Task: estimate the PBEsol+D3 result for LiO<sub>2</sub>I [No. 138].
Answer: calculated min. direct gap 0.593 eV

Task: estimate the vdW-DF2 result for PbCdTe<sub>2</sub> [No. 38] (remark: doubtful).
Answer: Fermi-surface average of v<sub>F</sub> 3.339 10⁵ m/s

Task: estimate the TM result for Mg<sub>6</sub>OsS<sub>6</sub>O<sub>2</sub> [No. 139].
Answer: highest spin magnetic moment among all atomic sites 1.474 μ_B

Task: estimate the PET-OMat-S (machine-learned potential) result for Sc<sub>2</sub>CS [No. 115].
Answer: formation energy from the elements -0.95 eV per atom